DFT results

MACE-MPA-0+D3(BJ) (machine-learned potential) predicts that Li2TaNbO6 in R-3 (remark: without LO-TO splitting) has a highest Γ-point phonon frequency of 898 cm⁻¹.
SevenNet-l3i5 (machine-learned potential) predicts that a bromine-on-sulfur substitution in cubic NiPS in No. 198 (1 of 8 replaced) has a substitution energy of 1.05 eV.
DFT-LDA predicts that the (110) face of rocksalt zirconium nitride in No. 225 (11.2-Å-thick slab) has a DOS near EF (about ±0.2 eV) of 0.405 states/eV per atom.
GGA-PBE gives orthorhombic LaTaN2F2 in No. 36 a ΔHf of -2.19 eV per atom.
r2SCAN+SOC gives hexagonal LuThAl6 in No. 187 a volume per atom of 20.0 Å³/atom.
revPBE predicts that the (10-10) surface of WCu5 in P6322 (7.8 Å film) has a DOS near EF (about ±0.2 eV) of 0.839 states/eV per atom.
HSE06@PBE predicts that double perovskite LiBa2ReO6 in Fm-3m has a calculated min. direct gap of 3.594 eV.
r2SCAN+D3(BJ) gives a neutral O vacancy in delafossite CuInO2 in R-3m (28-atom cell) a calculated largest Eg near the Fermi energy of 1.442 eV and a calculated energy of the lowest unoccupied state relative to the highest occupied state of 1.442 eV.